Computed values

WV2Ge2 (P4/mbm) by r²SCAN+SOC → volume 14.3 Å³ per atom
TiRhCu (Cmcm) by MS-PBEl → density of states within about 0.2 eV of the Fermi level 0.408 states/eV per atom
Pt2VTaSe8 (P-1) by r²SCAN+rVV10 → density of states within about 0.4 eV of the Fermi level 0.351 states/eV per atom, spin polarisation near the Fermi level 53.49 %, largest spin moment on one atom 1.787 μB
CuScZr (P4/nmm) by SevenNet-l3i5 (machine-learned potential) (remark: without LO-TO splitting) → highest zone-center phonon frequency 197 cm⁻¹